formula, case, method, remark, result
the gas-phase reaction LaEt3 + NH3 → LaEt2(NH2) + C2H6, -, CCSD(T)//PBE0-D3(BJ), not checked against measurements; the reactants first form a complex; the barrier from the reactants' complex may be much higher, one-step activation enthalpy at 298 K relative to the separated reactants -27.0 kJ mol⁻¹
the gas-phase reaction HfI4 + Si(OH)(NH2)3 → Hf(OSi(NH2)3)I3 + HI, second reactant: a molecular model of a silanol on nitride; surface modeled: silicon nitride, PBE0-D3(BJ)//ωB97X-D3(BJ), "not checked against measurements; another of the model's groups binds in the highest saddle, which may lie too low", ΔH‡(298 K) relative to separated reactants on the singlet surface -50.6 kJ mol⁻¹
the gas-phase silylation NbF5 + Si2Cl6 → Nb(SiCl3)F4 + SiCl3F, -, PW6B95-D3(BJ)//ωB97X-D3(BJ), not checked against measurements, ΔH‡(298 K) relative to separated reactants on the singlet surface 107.8 kJ mol⁻¹
gas-phase reaction GaEt3 + H2S → GaEt2(SH) + C2H6, -, r2SCAN-D4//PBE0-D3(BJ), not checked against measurements; the barrier from the reactants' complex may be much higher, one-step activation enthalpy at 298 K relative to the separated reactants 15.9 kJ mol⁻¹
gas-phase reaction Al(iBu)3 + HF → Al(iBu)2F + isobutane, -, PBE0-D3(BJ), not checked against measurements; the reactants first form a complex; the barrier from the reactants' complex may be much higher, "one-step activation enthalpy at 298 K relative to the separated reactants -28.9 kJ mol⁻¹; single-step activation entropy from isolated reactants at T = 298 K, p = 1 bar -137 J/(mol K)"
gas-phase reaction HfCpCl3 + Si(NH2)(OSiH3)3 → Hf(NH2)CpCl2 + SiCl(OSiH3)3, second reactant: a molecular model of an amino group on oxide; surface modeled: silicon oxynitride, r2SCAN-D4//ωB97X-D3(BJ), "not checked against measurements; the saddle lies below the separated products; another of the model's groups binds in the highest saddle, which may lie too low", ΔH‡(298 K) relative to separated reactants on the singlet surface 30.8 kJ mol⁻¹
gas-phase reaction W(OMe)6 + NH3 → W(NH2)(OMe)5 + MeOH, -, r2SCAN-D4//PBE0-D3(BJ), not checked against measurements; the barrier from the reactants' complex may be much higher, one-step activation enthalpy at 298 K relative to the separated reactants 79.4 kJ mol⁻¹
the gas-phase silylation Ni(acac)2 + SiH4 → Ni(SiH3)(acac) + Hacac, "Hacac: acetylacetone (enol), acac: acetylacetonate", PW6B95-D3(BJ)//ωB97X-D3(BJ) (ωB97X-V for some structures), not checked against measurements; the saddle lies below the separated products; a ground state's spin is unsure, "Δ‡H at 298 K (triplet PES, referenced to separated reactants) 139.9 kJ mol⁻¹"
gas-phase reaction Zr(MeCp)(NMe2)3 → Zr(MeCp)H(NMe2)2 + MeN=CH2, -, ωB97M(2)//PBE0-D3(BJ), not checked against measurements; the saddle lies below the separated products, single-step enthalpy barrier at 298 K 177.1 kJ mol⁻¹
gas-phase reaction Zr(nPr)(OMe)3 → ZrH(OMe)3 + propene, -, ωB97M(2)//PBE0-D3(BJ), not checked against measurements, single-step enthalpy barrier at 298 K 129.2 kJ mol⁻¹
SiF4 + Al(C2H5)3 → SiF3CH2CH3 + Al(C2H5)2F (gas-phase ligand exchange), -, ωB97M-V//ωB97X-D3(BJ), not checked against measurements, ΔH‡(298 K) relative to separated reactants on the singlet surface 23.8 kJ mol⁻¹
MoOCl4 + SiH2I2 → MoOCl3I + SiH2ClI (gas-phase ligand exchange), -, ωB97M-V//ωB97X-D3(BJ), not checked against measurements, ΔH‡(298 K) relative to separated reactants on the singlet surface 69.5 kJ mol⁻¹